Calculated properties

Crystal, Space group, Case, Functional, Remark, Result
zinc metasilicate, Ibam, +2% axial strain in the [001] direction, DFT (PBEsol), -, "total energy per atom referenced to zero strain 3.102 meV per atom; uniaxial stress (+ tensile, − compressive) 3.599 GPa"
Hf₂SnS₅Te, P3m1, +3% biaxial strain parallel to (0001), r2SCAN+D3(BJ), -, total energy per atom referenced to zero strain 19.18 meV per atom; mean in-plane stress σ∥ (positive = tensile) 4.196 GPa
Ta₅Cr₄, I4/mmm, -3% biaxial strain parallel to (110), DFT (r2SCAN), doubtful, total energy per atom referenced to zero strain 28.66 meV per atom
platinous sulfide, P4₂/mmc, -1.5% biaxial strain parallel to (001), WC, -, total energy per atom referenced to zero strain 4.240 meV per atom; mean in-plane stress σ∥ (positive = tensile) -2.386 GPa
LiMgPdSn-type CrFeCoGe, -, +1.6% biaxial strain parallel to (001), MACE-MPA-0 (machine-learned potential), -, total energy per atom referenced to zero strain 2.109 meV per atom; mean in-plane stress σ∥ (positive = tensile) 1.969 GPa
Ga₅PAs₄, Imm2, +3% biaxial strain parallel to (001), GFN1-xTB (tight binding), -, total energy per atom referenced to zero strain 10.71 meV per atom; mean in-plane stress σ∥ (positive = tensile) 2.333 GPa
Ta3NbFe4Co4Ga4, P-43m, +1.5% biaxial strain in the (111) plane, DFT (PBEsol), doubtful, total energy per atom referenced to zero strain 7.199 meV per atom
LaBiO4, C2/c, -0.5% uniaxial strain along [010], DFT (PBEsol), -, "total energy per atom referenced to zero strain 0.196 meV per atom; uniaxial stress (+ tensile, − compressive) -0.628 GPa"
Sc6SeTe8, P3m1, "+2% biaxial strain in the (0001) plane, other dimensions held", r2SCAN+rVV10, -, total energy per atom referenced to zero strain 6.827 meV per atom; mean in-plane stress σ∥ (positive = tensile) 1.867 GPa
C₄H₈I₄Sn, P4̄2₁c, +1.5% biaxial strain parallel to (110), optPBE-vdW, -, total energy per atom referenced to zero strain 0.273 meV per atom; mean in-plane stress σ∥ (positive = tensile) 0.242 GPa
laitakarite (Bi₄Se₃), R3̄m, -1% biaxial strain parallel to (101̄0), r2SCAN+D3(BJ), -, total energy per atom referenced to zero strain 1.204 meV per atom; mean in-plane stress σ∥ (positive = tensile) -0.625 GPa
Sn₃Br₄I₂, P3̄m1, "+2% biaxial strain parallel to (0001), zero out-of-plane strain", rev-vdW-DF2, -, total energy per atom referenced to zero strain 3.231 meV per atom; mean in-plane stress σ∥ (positive = tensile) 0.738 GPa
Ti₆CoPt, I4/mmm, +1% biaxial strain parallel to (001), MACE-MPA-0 (machine-learned potential), -, total energy per atom referenced to zero strain 1.195 meV per atom; mean in-plane stress σ∥ (positive = tensile) 1.242 GPa
CsBrCl2, P63/mmc, +2% biaxial strain in the (0001) plane, DFT (PBEsol), -, total energy per atom referenced to zero strain 1.007 meV per atom; mean in-plane stress σ∥ (positive = tensile) 0.188 GPa
ZrRh₆Al, P4/mmm, "+2% biaxial strain parallel to (001), zero out-of-plane strain", DFT (r2SCAN), doubtful, total energy per atom referenced to zero strain 16.71 meV per atom
Cu₃Ag₂Sn, Amm2, +2.4% axial strain in the [100] direction, PET-OMat-S (machine-learned potential), -, "total energy per atom referenced to zero strain 1.032 meV per atom; uniaxial stress (+ tensile, − compressive) 1.036 GPa"
MgFePd6, P4/mmm, +2% biaxial strain in the (001) plane, DFT (PBEsol), -, total energy per atom referenced to zero strain 4.687 meV per atom; mean in-plane stress σ∥ (positive = tensile) 2.518 GPa
SrPdCu₄, P6̄m2, -0.75% biaxial strain parallel to (0001), DFT (r2SCAN), -, total energy per atom referenced to zero strain 0.947 meV per atom; mean in-plane stress σ∥ (positive = tensile) -1.118 GPa
WIrNi₄, F4̄3m, -1.5% biaxial strain parallel to (001), MACE-MPA-0 (machine-learned potential), -, total energy per atom referenced to zero strain 9.298 meV per atom; mean in-plane stress σ∥ (positive = tensile) -8.430 GPa
Sb4Te3, R-3m, -4.5% uniaxial strain along [11-20], hybrid DFT (HSE06), -, "total energy per atom referenced to zero strain 12.20 meV per atom; uniaxial stress (+ tensile, − compressive) -2.630 GPa"
cubic CsPbBr3, Pm-3m, +0.5% uniaxial strain along [110], PET-MAD-S 1.6 (machine-learned potential), -, "total energy per atom referenced to zero strain 0.051 meV per atom; uniaxial stress (+ tensile, − compressive) 0.080 GPa"
Y2Si2O7, P21/m, "+2% biaxial strain in the (001) plane, other dimensions held", DFT (r2SCAN), -, total energy per atom referenced to zero strain 8.285 meV per atom; mean in-plane stress σ∥ (positive = tensile) 5.298 GPa
Ag2ZnSiSe2Te2, C2, -1% uniaxial strain along [100], DFT (r2SCAN), -, "total energy per atom referenced to zero strain 0.358 meV per atom; uniaxial stress (+ tensile, − compressive) -0.416 GPa"
La₃Y₂LuO₉, P3m1, "-2.25% biaxial strain parallel to (101̄0), zero out-of-plane strain", DFT (r2SCAN), -, total energy per atom referenced to zero strain 14.88 meV per atom; mean in-plane stress σ∥ (positive = tensile) -7.125 GPa
Mg₇Zn, P6̄m2, -1% axial strain in the [11̄00] direction, DFT (PBEsol), -, "total energy per atom referenced to zero strain 0.525 meV per atom; uniaxial stress (+ tensile, − compressive) -0.711 GPa"
InGa₃N₃Sb, Cm, "+2.4% biaxial strain parallel to (001), zero out-of-plane strain", SevenNet-l3i5 (machine-learned potential), -, total energy per atom referenced to zero strain 5.683 meV per atom; mean in-plane stress σ∥ (positive = tensile) 1.875 GPa
CoNi2Ga, P4/mmm, -2% biaxial strain in the (001) plane, SevenNet-l3i5 (machine-learned potential), -, total energy per atom referenced to zero strain 5.761 meV per atom; mean in-plane stress σ∥ (positive = tensile) -4.244 GPa
Ti₄CrN₄, I4/m, +2.4% biaxial strain parallel to (001), HISS, doubtful, total energy per atom referenced to zero strain 15.67 meV per atom; mean in-plane stress σ∥ (positive = tensile) 9.818 GPa
GaB₂As₃, P6₃mc, -1% biaxial strain parallel to (0001), PET-OMat-S (machine-learned potential), -, total energy per atom referenced to zero strain 2.097 meV per atom; mean in-plane stress σ∥ (positive = tensile) -2.026 GPa
AuSbO₂, R3̄m, -1% biaxial strain parallel to (0001), DFT (r2SCAN), -, total energy per atom referenced to zero strain 1.327 meV per atom; mean in-plane stress σ∥ (positive = tensile) -1.091 GPa
LaYSn₂Sb₂O₁₂, P31m, +2.25% biaxial strain parallel to (0001), PET-MAD-S 1.6 (machine-learned potential), -, total energy per atom referenced to zero strain 12.04 meV per atom; mean in-plane stress σ∥ (positive = tensile) 6.141 GPa
FeCoPd₄Ni₅, Cm, "+3% biaxial strain parallel to (001), zero out-of-plane strain", EAM (force field), -, total energy per atom referenced to zero strain 22.71 meV per atom; mean in-plane stress σ∥ (positive = tensile) 9.056 GPa